Calculated properties

| Compound | Space group | System | Method | Remark | Isotropic hyperfine constant a(²⁹Si) [MHz] | Anisotropic part b of the silicon-29 hyperfine interaction (where A∥ = a + 2b) [MHz] |
|---|---|---|---|---|---|---|
| diamond cubic Si | Fd-3m | interstitial Au, charge 0, spin 1/2, about Td symmetry, nucleus: Si with 4 Si at 2.34 to 2.35 Å, 4.83 Å from the atom with the most spin, mean of 4 alike | PBEsol on HSE06 geometries | this charge is never the stable one; probably depends on the cell's size; the isotropic part lacks core polarization | -60.5 | -3.10 |
| beta-silicon carbide | - | native C interstitial, 3C polytype, charge 0, spin 1, about D2d symmetry, nucleus: Si with 4 C at 1.88 to 1.90 Å, 3.05 Å from the atom with the most spin, mean of 4 alike | r²SCAN on HSE06 geometries | the isotropic part lacks core polarization | -4.29 | -0.40 |